[Quantum ESPRESSO (PBE, equivalent core)] ClSi–SiCl dimer structure (ε = +1%): Si 2p shift of the left atom = 0.69 eV, Si 2p shift of the right atom = 0.69 eV